DFT results

Compound  Symmetry  Theory  Remark  Result
LaCoRh  Imma  PET-OMat-S (machine-learned potential)  not the ground state  softest optical mode frequency at q = 0 (negative if unstable) 82.63 cm^-1
tetragonal Sr4NiAu  P4/mmm, tetragonal  PBEsol+DMFT  -  largest long-lived d-shell local moment in the paramagnetic state 0.026 μ_B; largest instantaneous d-electron local moment 0.793 μ_B; ratio of the quasiparticle effective mass to the band mass 1.015